DFT results

Q: What does HSE06+D3 give for half-Heusler GdPdBi?
A: The C33 is 164 GPa, the C44 is 49.9 GPa and the C66 is 49.9 GPa.

Q: What does r2SCANh give for YInO3 (space group P63cm)?
A: The lattice constant a is 6.271 angstrom and the length of lattice vector c is 12.250 angstrom.
As measured, it has a = 6.26, c = 12.249 Å (hexagonal YMnO3 type).

Q: What does LAK give for TlHgCl3 (thallium mercury chloride) (space group Pnma)?
A: The formation energy from the elements is -1.06 eV/atom.

Q: What does r2SCAN0 give for Ba4B11O20F (space group Cmc21)?
A: The formation energy from the elements is -2.96 eV/atom.